First-principles data

According to r²SCAN, Dy6Zn23 (Fm-3m, No. 225) (remark: metallic, and in good metals electrons carry most of the heat) has a bulk over shear modulus of 1.76, a longitudinal sound speed of 4.25 km/s, a transverse sound speed of 2.42 km/s, a mean sound speed of 2.69 km/s, a Debye temperature of 312 K and a minimum lattice thermal conductivity of 0.77 W/(m K). At the r²SCAN level, Y3Mg2Ni2 (Cmmm, No. 65) (remark: metallic, and in good metals electrons carry most of the heat) shows a bulk over shear modulus of 1.87, a longitudinal sound speed of 4.65 km/s, a transverse sound speed of 2.60 km/s, a mean sound speed of 2.89 km/s, a Debye temperature of 303 K and a minimum lattice thermal conductivity of 0.68 W/(m K). According to r2SCAN+rVV10, BaAl2Te4 (Cccm, No. 66) has a bulk over shear modulus of 1.63, a longitudinal sound speed of 3.17 km/s, a transverse sound speed of 1.84 km/s, a mean sound speed of 2.04 km/s, a Debye temperature of 185 K and a minimum lattice thermal conductivity of 0.35 W/(m K). According to r²SCAN, Cu3NbTe2S2 (Cmm2, No. 35) has a bulk over shear modulus of 1.53, a longitudinal sound speed of 3.74 km/s, a transverse sound speed of 2.21 km/s, a mean sound speed of 2.44 km/s, a Debye temperature of 254 K and a minimum lattice thermal conductivity of 0.55 W/(m K).